DFT results

α-quartz SiO2(0001) with 9.7 F per nm², etch step (*O)2SiF2 + COF2(g) → (*O)SiF3 + *OCOF (COF2 breaking the Si-O back bond), 1.44 nm² cell | HSE06-D3(BJ)//r²SCAN+rVV10 with a ωB97M-V cluster correction (remark: r2SCAN+rVV10 missed its lab check on barriers) | activation barrier relative to the adsorbed reactants: 2.36 eV | energy of the transition state with respect to the infinitely separated reactants: 2.14 eV | reverse barrier: 1.48 eV | overall forward barrier (maximum energy rise between any two states in reaction order): 2.36 eV
bare Ir(111) slab, surface Ir atom (bonded to 9 Ir, and to S of the adsorbate; 0.3 Å above the adsorbate-free surface's top heavy atom) beside reacted SF6 (split into F3S (on Ir) and 3 × F (on Ir)), adsorbed at an areal density of 0.98/nm² | RPBE ΔSCF on r²SCAN+rVV10 geometries (remark: its lab check passed, but had no case like this; other products may be lower) | Ir 4f7/2 core-electron binding energy (CEBE) from E_F on a scale anchored to one measured line: 61.06 eV | Ir 4f7/2 core-level shift with respect to the substrate line: 0.25 eV
nonpolar layered hexagonal AlN with its layers held flat and beryllium substituting for 8.33% of the cations and oxygen for 8.33% of the anions, unstressed, disorder represented by a single Al₄₄Be₄N₄₄O₄ quasirandom cell | r2SCAN (remark: not checked against measurements) | a: 3.264 Å | c-axis lattice constant: 4.141 Å
an isolated pair of neutral Fe and Kr atoms, lowest electronic state found, classical scattering by the repulsive part of the potential, by centre-of-mass energy | scalar-relativistic CCSD(T) (remark: not checked against measurements; less sure, as one determinant describes the pair poorly) | transport cross section at 100 eV: 3.86 Å² | transport cross section at 300 eV: 2.38 Å² | transport cross section at 1000 eV: 1.29 Å² | transport cross section at 3000 eV: 0.650 Å²
W(110) with 5.3 Cl per nm² on its terrace, etch step *WCl3 + *Cl → WCl4(g) (the W is an adatom, and takes Cl from the terrace), 1.13 nm² cell | rev-vdW-DF2//r²SCAN+rVV10 (remark: not checked against measurements) | reaction energy with the products still adsorbed: 0.47 eV
interstitial N at the (112)[1-10] symmetric tilt grain boundary in C11b WSi2, one solute atom per 0.82 nm² | r2SCAN (remark: not checked against measurements) | E_seg at the most stable site, relative to a bulk WSi₂ interstitial site (negative = bound): -1.55 eV
a-InGaZnO₄ at a low density of 5.24 g/cm³, Zn atom (bonded to 5 O; 3.58 Å from the defect) at an O vacancy (charge 0; the missing O was bonded to 1 In, 1 Ga and 2 Zn; nearest metals Ga at 1.5 Å, In at 1.9 Å, Zn at 2.4 Å, Zn at 2.5 Å and Zn at 3.6 Å) | r2SCAN (remark: not checked against measurements; a learned potential made the glass; with the core hole its sign may differ) | Zn 1s binding energy shift without final-state effects, relative to the Zn average in the defect-free film: 0.06 eV | initial-state Zn 1s core-level shift (CLS) from the same atom's binding energy in the pristine structure: 0.10 eV
Mo(110) (clean surface), reaction MoCl5 → MoCl4* + Cl* at a full inhibitor layer of butyl(dimethylamino)dimethylsilane (bound by SiMe2(nBu)(NMe2) → SiC8H20N* + ½ H2; 2.0 per nm²), simulation cell cross-section 1.54 nm² | rev-vdW-DF2//r²SCAN+rVV10 (remark: not checked against measurements; other bonds change too; the inhibitors move aside, over an unknown barrier) | reaction energy from the separated reactants to the adsorbed products: -5.98 eV